Within HSE06 ΔSCF on r2SCAN+rVV10 geometries, a Si atom (in C2H5OSi; bonded to O, and to 3 O of the surface) of the adsorbed product of the step O-H* + (O)2Si(OEt)2* → (O)3Si(OEt)* + EtOH (earlier: Si(OEt)4 binds at O-H and loses OEt as EtOH, then the grafted group loses OEt as EtOH to another O-H) on amorphous SiO2 surface with OH at an areal density of 4.1 nm⁻² (areal coverage of 0.69 per square nanometer) (remark: not checked against measurements; one small patch, and a learned potential made the glass; the surface is metastable, as it has a lower form; the product may have lower forms) is found to have a core-level Si 2p3/2 binding-energy shift (relative to Si bonded to 4 O in gaseous Si(OEt)4) of 1.29 eV.
Within PBEsol ΔSCF on r2SCAN+rVV10 geometries, a Si atom (bonded to 4 H, and to O of the surface) of intact adsorbed SiH4 on bare monoclinic HfO2(-111) (coverage 0.76 per nm²) (remark: not checked against measurements; at best metastable, as a reacted form is lower) is found to have a Si 2p3/2 binding energy shift relative to Si bonded to 4 H in gas-phase SiH4 of -1.42 eV.
A Si atom (in C3H9Si; bonded to 3 C, and to O of the surface) of reacted SiMe3Cl (split into C3H9Si (on O) and Cl (on Al)) on pristine α-Al2O3(1-102) (areal coverage of 0.82 per square nanometer) was studied in r2SCAN ΔSCF on r2SCAN+rVV10 geometries (remark: not checked against measurements; other products may be lower), where its Si 2p3/2 CLS (ref.: Si bonded to 3 C and 1 Cl in gas-phase TMSCl) equals -0.47 eV, its initial-state component of the Si 2p3/2 core-level shift (CLS) with respect to Si bonded to 3 C and Cl in the free SiMe3Cl molecule equals 0.38 eV and its relaxation contribution to the Si 2p3/2 BE shift relative to Si bonded to 3 C and Cl in the free SiMe3Cl molecule equals -0.85 eV.
Within PBEsol ΔSCF on r2SCAN+rVV10 geometries, a Si atom (in Cl2HSi; bonded to H and 2 Cl, and to N of the surface) of reacted SiHCl3 (split into Cl2HSi (on Al and N) and Cl (on Al)) on clean (10-10) surface of AlN (areal coverage of 1.08 per square nanometer) (remark: not checked against measurements; other products may be lower) is found to have a ΔBE(Si 2p3/2) vs. Si bonded to H and 3 Cl in SiHCl3(g) of -1.98 eV.
Within PBEsol ΔSCF on r2SCAN+rVV10 geometries, a Si atom (bonded to 3 C and N) of intact adsorbed SiMe3(NMe2) on bare 4H-SiC(11-20) (coverage 0.93 per nm²) (remark: not checked against measurements; at best metastable, as a reacted form is lower) is found to have a Si 2p3/2 core-electron binding energy shift (ΔCEBE) from Si attached to N and 3 C in an isolated Me3SiNMe2 molecule of 0.86 eV.
Within PBEsol ΔSCF on r2SCAN+rVV10 geometries, a Si atom (bonded to O and 3 C) of intact adsorbed SiMe3(OEt) on hydroxylated monoclinic ZrO2(-111) surface (4.5 bridging OH/nm²) (areal coverage of 0.75 per square nanometer) (remark: not checked against measurements; a bond of the surface opens) is found to have a core-level Si 2p3/2 binding-energy shift (relative to Si bonded to O and 3 C in gaseous SiMe3(OEt)) of 0.14 eV.
A Si atom (bonded to 4 F, and to N of the surface) of intact adsorbed SiF4 on pristine (0001) facet of β-phase Si3N4 (areal coverage of 0.67 per square nanometer) was studied in r2SCAN ΔSCF on r2SCAN+rVV10 geometries (remark: not checked against measurements; the surface is metastable, as it has a lower form; partly dissociated, with a bond stretched by over 18%; at best metastable, as a reacted form is lower), where its Si 2p3/2 binding energy shift relative to Si bonded to 4 F in gas-phase SiF4 equals -1.00 eV, its Si 2p3/2 CLS in the initial-state approximation, relative to Si bonded to 4 F in an isolated SiF4 molecule equals 1.39 eV and its screening term in ΔE_B(Si 2p3/2) relative to Si bound to 4 F in SiF4(g) equals -2.39 eV.